[N12] Al1 Fe1 O2 Sr6 (space group Fm-3m): average volume per atom = 26.2 A^3/atom
[DFT-PBEsol] As2 S2 Se2 Sr1 (space group P1): average volume per atom = 26.7 A^3/atom
[MS-PBEl] Ag1 Cd1 Cu1 S4 Sn1 (space group I-4): ΔHf = -0.31 eV atom⁻¹
[r2SCAN+D3(BJ)] Se1 Te1 Ti1 (space group P6_3mc), with the lattice vectors of ZrSeTe: mean nearest-neighbor separation = 2.670 Å, ⟨dNN⟩ (Ti site, 6-fold coordination) = 2.714 Å
[DFT-r2SCAN] rock-salt magnesium selenide: average volume per atom = 20.4 A^3/atom
[DFT-PBEsol] Ti2Mn3Fe (space group R-3m), on the lattice of Sc2Mn3Fe: lowest zone-centre optic mode frequency (negative when imaginary) = 160.6 1/cm
[DFT-PBEsol] B2 Co3 Ga2 (space group Cmmm): Debye temperature ΘD from the average sound velocity = 447.4 K
[GFN1-xTB (tight binding)] beta-Ga2O3 (space group C2/m), +2.4% biaxial strain in the (100) plane: ΔE vs. the undeformed cell = 4.465 meV atom⁻¹, average of the two in-plane principal stresses (tension taken as positive) = 2.360 GPa
[DFT-HSE06] Mg2 Pb3 (space group R-3m): lowest zone-centre optic mode frequency (negative when imaginary) = 17.59 1/cm
[DFT-r2SCAN] Ge1 Si5 Ta2 V1 (space group C2): ΔHf = -0.38 eV atom⁻¹
[WC] InSn (space group P-1): computed bandgap = 0.00 eV; vs observed: InSn (phase not stated): band gap 0 eV (a metal, no gap)
[WC] I6 K1 La1 Na2 (space group R3): ΔHf = -1.68 eV atom⁻¹
[optB86b-vdW] Pt10InGa (space group C2/m): density of states N(E) averaged over approximately EF ± 0.4 eV = 0.836 states/eV per atom
[TASK] S2 Sc2 Te1 (space group P-3m1): effective mass of electrons = 0.82 m0
[PBEsol+SOC] Cu1 Ge2 La1 Mn1 (space group I-4m2): computed bandgap = 0.00 eV
[PET-MAD-S 1.6 (machine-learned potential)] ordered Ge3.5Si1.5C2 (space group R3m): compression modulus = 106 GPa